Calculated properties

DFT-r2SCAN gives an O atom (bonded to 2 In and 1 Ga; 2.28 Å from the defect) at an O vacancy (charge +2; the missing O was bonded to 4 In; nearest metals In at 2.1 Å, In at 2.2 Å, In at 2.2 Å, In at 2.2 Å and Ga at 3.4 Å) in amorphous In-Ga oxide (In:Ga = 1:1) (remark: not checked against measurements; a learned potential made the glass; without the cell's charged background, about 0.2 eV higher per unit of positive charge; with the core hole its sign may differ) an O 1s binding energy shift in the initial-state approximation, relative to the O mean in the pristine film of 0.25 eV and an initial-state O 1s core-level binding energy shift relative to the same atom in the defect-free structure of 0.68 eV.
DFT-r2SCAN gives an O atom (bonded to 1 In and 2 Ga; 3.16 Å from the defect) at an O vacancy (charge +2; the missing O was bonded to 1 In and 2 Ga; nearest metals Ga at 2.4 Å, In at 2.5 Å, Ga at 2.5 Å, In at 3.1 Å and Ga at 3.6 Å) in amorphous In-Ga oxide (In:Ga = 1:2) (remark: not checked against measurements; a learned potential made the glass; includes a lasting rearrangement of the glass; without the cell's charged background, about 0.2 eV higher per unit of positive charge; with the core hole its sign may differ) an O 1s binding energy shift in the initial-state approximation, relative to the O mean in the pristine film of 0.27 eV and an initial-state O 1s core-level binding energy shift relative to the same atom in the defect-free structure of 0.26 eV.
DFT-r2SCAN predicts that an O atom (bonded to 3 Ga; 2.71 Å from the defect) at an O vacancy (charge 0; the missing O was bonded to 2 Ga and 1 Zn; nearest metals Ga at 1.4 Å, Ga at 1.7 Å, Zn at 2.3 Å, Ga at 3.1 Å and Ga at 3.1 Å) in gallium zinc oxide (amorphous, 2 Ga per 1 Zn) (remark: not checked against measurements; a learned potential made the glass; with the core hole its sign may differ) has an O 1s binding energy shift in the initial-state approximation, relative to the O mean in the pristine film of 0.27 eV and an initial-state O 1s core-level binding energy shift relative to the same atom in the defect-free structure of -0.09 eV.
DFT-r2SCAN gives an O atom (bonded to 3 Ga; 1.96 Å from the defect) at an O vacancy holding one H (charge +1; as H on metal; the missing O was bonded to 3 Ga; nearest metals Ga at 1.7 Å, Ga at 2.1 Å, Ga at 2.3 Å, Ga at 3.3 Å and Ga at 3.3 Å) in amorphous Ga2O3 (a-Ga2O3) (remark: not checked against measurements; a learned potential made the glass; without the cell's charged background, about 0.2 eV higher per unit of positive charge; with the core hole its sign may differ) an O 1s binding energy shift in the initial-state approximation, relative to the O mean in the pristine film of -0.24 eV and an initial-state O 1s core-level binding energy shift relative to the same atom in the defect-free structure of -0.01 eV.
DFT-r2SCAN gives an O atom (bonded to 2 Ga and 1 Zn; 2.76 Å from the defect) at interstitial H (charge -1; as a hydroxyl; nearest metals Zn at 2.4 Å, Ga at 2.6 Å, Zn at 2.6 Å, Ga at 2.6 Å and Zn at 3.0 Å) in gallium zinc oxide (amorphous, 1 Ga per 2 Zn) (remark: not checked against measurements; a learned potential made the glass; metals trap two of the electrons, and in HSE06 such forms are almost never as stable as charge +1; without the cell's charged background, about 0.2 eV higher per unit of positive charge; with the core hole its sign may differ) an O 1s binding energy shift in the initial-state approximation, relative to the O mean in the pristine film of 0.33 eV and an initial-state O 1s core-level binding energy shift relative to the same atom in the defect-free structure of -0.38 eV.
DFT-r2SCAN predicts that an O atom (bonded to 3 In; 3.38 Å from the defect) at an O vacancy (charge +2; the missing O was bonded to 3 In; nearest metals In at 2.4 Å, In at 2.6 Å, In at 2.8 Å, In at 2.8 Å and Ga at 2.9 Å) in indium gallium oxide (amorphous, 3 In per 1 Ga) (remark: not checked against measurements; a learned potential made the glass; without the cell's charged background, about 0.2 eV higher per unit of positive charge; with the core hole its sign may differ) has an O 1s binding energy shift in the initial-state approximation, relative to the O mean in the pristine film of -0.20 eV and an initial-state O 1s core-level binding energy shift relative to the same atom in the defect-free structure of 0.13 eV.
DFT-r2SCAN predicts that an O atom (bonded to 2 In and 1 Zn; 3.01 Å from the defect) at interstitial H (charge -1; as H on metal; nearest metals Zn at 1.6 Å, In at 2.1 Å, In at 2.6 Å, In at 3.0 Å and In at 3.4 Å) in amorphous In-Ga-Zn oxide (In:Ga:Zn = 2:1:2) (remark: not checked against measurements; a learned potential made the glass; usually not the lowest form at this charge; without the cell's charged background, about 0.2 eV higher per unit of positive charge; with the core hole its sign may differ) has an O 1s binding energy shift in the initial-state approximation, relative to the O mean in the pristine film of -0.42 eV and an initial-state O 1s core-level binding energy shift relative to the same atom in the defect-free structure of -0.20 eV.
DFT-r2SCAN gives an O atom (bonded to 1 In and 2 Ga; 2.90 Å from the defect) at interstitial H (charge +1; as a hydroxyl; nearest metals Ga at 2.4 Å, Ga at 2.6 Å, Ga at 2.9 Å, Ga at 2.9 Å and In at 3.1 Å) in indium gallium oxide (amorphous, 1 In per 5 Ga) (remark: not checked against measurements; a learned potential made the glass; includes a lasting rearrangement of the glass; without the cell's charged background, about 0.2 eV higher per unit of positive charge; with the core hole its sign may differ) an O 1s binding energy shift in the initial-state approximation, relative to the O mean in the pristine film of -0.01 eV and an initial-state O 1s core-level binding energy shift relative to the same atom in the defect-free structure of 0.03 eV.